## amorphous InGaO_x (In/Ga = 3/1), O atom (bonded to 2 In and 2 Ga; 3.18 Å from the defect) at interstitial H (charge -1; as a hydroxyl; nearest metals Ga at 2.4 Å, In at 2.4 Å, In at 2.5 Å, In at 2.7 Å and In at 3.5 Å)
HSE06 on r2SCAN geometries results
remark: such values missed their lab check; a learned potential made the glass; metals trap two of the electrons, and in HSE06 such forms are almost never as stable as charge +1; includes a lasting rearrangement of the glass
¹⁷O quadrupolar coupling constant C_Q: 2.74 MHz

## amorphous InGaO_x (In/Ga = 2/1), O atom (bonded to 3 In and 1 Ga; 2.77 Å from the defect) at interstitial H (charge -1; as a hydroxyl; nearest metals In at 2.5 Å, Ga at 2.7 Å, In at 2.8 Å, In at 2.8 Å and Ga at 2.9 Å)
LAK on r2SCAN geometries results
remark: such values missed their lab check; a learned potential made the glass; it may ionize in a larger cell; metals trap two of the electrons, and in HSE06 such forms are almost never as stable as charge +1; includes a lasting rearrangement of the glass
¹⁷O quadrupolar coupling constant C_Q: 1.88 MHz

## Pt at the Mo(110)/TiN(001) coincidence interface, areal solute density 1/0.84 nm⁻², commensurate 12:10 surface cells, θ = 26.2°, ε(TiN) = -1.9%, -4.1%
RPBE results
remark: the same calculation in r2SCAN missed its lab check; an idealized interface, with no sites tried inside the TiN; the fracture surfaces are metastable
change in ideal work of separation per segregant atom, Rice-Wang thermodynamic model, segregant on the Mo fracture surface (negative if embrittling): -0.71 eV

## rutile GeO2, Zn incorporated on the Ge sublattice (ZnGe), charge +1, spin 3/2, about C2h symmetry, nucleus: Zn with 6 O at 1.95 to 2.06 Å, part of the defect, 2.06 Å from the atom with the most spin
PBEsol on HSE06 geometries results
remark: another electronic state than HSE06's; not a gapped ground state in this method
quadrupole coupling constant of ⁶⁷Zn: 22.9 MHz
net unpaired spin inside the atomic Voronoi polyhedron: 0.197 electrons

## NbN (Fm-3m), uniaxial strain ⊥ (100), zero transverse strain
RPBE results
remark: not checked against measurements; in r2SCAN the structure is unstable, or nearly so, even before it's strained; earlier instabilities weren't tested
ideal strength under uniaxial strain (first maximum of the true stress): 30.1 GPa
engineering strain corresponding to the ideal tensile strength: 13.5 %

## OH-terminated α-Al2O3(0001) with 15.3 bridging OH nm⁻², loss peak (mostly the O-H stretch of weakly hydrogen-bonded OH bonded to two Al) in the infrared difference spectrum (after less before, reacting groups only, field normal to the surface, 20 cm-1 line width) of the step O-SiMe3* + TiCl4 → O-TiCl3* + SiMe3Cl (earlier: SiMe3(NMe2) binds at O-H and loses NMe2 as HNMe2), 1.4 nm² surface cell
r2SCAN+rVV10 results
remark: not checked against measurements; the product may have lower forms
I_IR lost per cell (one line of equal height): 58 km/mol

## monolayer PbGeSe2 in the SnS structure, Ge and Se on top, Pb and Se at the bottom, in a form that is relaxed from a start with the two planes slid opposite ways, and the metals close together between the chalcogens, on the polar form's lattice
PBEsol results
remark: not checked against measurements
energy referenced to the polar state: 274.72 meV per 4-atom cell

## reaction Cu(P(CH3)3)Cp(g) + 1/2 Al(C2H5)3(g) → Cu(s) + 1/2 Al(C2H5)2Cp(g) + 1/2 CpH(g) + P(CH3)3(g) + 1/2 C2H4(g)
ωB97M(2) with measured sublimation enthalpies results
remark: the same calculation in ωB97M-V missed its lab check
heat of reaction at 298 K (ΔH): 0.51 eV

## Sn on Zn's site with added H near the interface of amorphous Al2O3 on ZnO(11-20), 2.3 angstroms inside the ZnO from interface 1
HSE06 results
remark: one site in one model; one charge is only metastable; this method missed its lab check
(+3/+2) charge transition level above the VBM of ZnO: 2.95 eV

## gaseous Y(NH2)(NEtMe)2⁺, doublet, rearranged, cation of: amidobis(ethylmethylamido)yttrium
ωB97X-D3(BJ) results
ZPE: 6.623 eV

## polar orthorhombic (Pca21) ZrO2 with Eu on 6.25% of the cation sites and compensating vacancies on 1.56% of the O sites, stress-free, one quasi-random Zr30Eu2O63 cell
HSE06 results
mean static k value at fixed strain: 26.5
static dielectric constant along the long a axis at fixed strain: 21.0
static dielectric constant along b at fixed strain: 27.1
low-frequency dielectric constant along [001], the polar axis, at constant strain: 31.5

## the gas-phase ion-pair formation e⁻ + Pt(CO)3(SMe2) → Pt(CO)3⁻ + Me2S⁺ + e⁻
PBE0-D3(BJ)//ωB97X-D3(BJ) results
remark: not checked against measurements
E_th (thermochemical, 0 K): 7.56 eV

## I transfer from adsorbed CH3I to the Si/Ti-terminated C54-TiSi2(131) surface (unit cell with a < b < c) to give CH3* and I*
rev-vdW-DF2 results
r(C···I) of the scissile bond in the transition structure: 2.51 Å
transition-state imaginary-mode wavenumber with immobile slab atoms, sign dropped: 168 1/cm
net adsorbate charge at the transition state from Bader analysis: -0.39 e
E_ZPE(TS) − E_ZPE(IS): -0.08 eV

## 2H-MoS2 (P6_3/mmc), N–Nb complex (NS–NbMo), 2H polytype, at the measured lattice, charge 0, atom: Nb with 1 N at 2.02 Å and 5 S at 2.46 to 2.49 Å, part of the defect
HSE06 ΔSCF on r2SCAN geometries results
remark: such values missed their lab check, which had only other elements
Nb 3d BE shift referenced to the niobium-on-molybdenum defect with charge -1: 0.52 eV

## bare monoclinic HfO2(-111), reaction SiH3(NiPr2) → SiH3* + NiPr2* (dissociative adsorption), cell area 1.31 nm²
r2SCAN+rVV10 results
remark: so low a frequency is only rough
lower bound for the imaginary frequency ν‡ at the saddle point: 45 1/cm

## GaP (F-43m) with Si on 6.25% of the Ga sites (1.5×10²¹ cm⁻³), periodic array of neutral dopants, at the undoped r2SCAN lattice, no spin-orbit coupling
TASK on r2SCAN geometries results
remark: not checked against measurements
band velocity renormalization v/v_undoped at the Fermi surface (corrected for Brillouin-zone folding): 0.99
Bloch spectral weight of the unfolded band at the Fermi level E_F: 88 %
Si character of the band at the Fermi surface: 6.3 %
fraction of the band on the replaced host atom prior to doping, at the Fermi surface: 3.7 %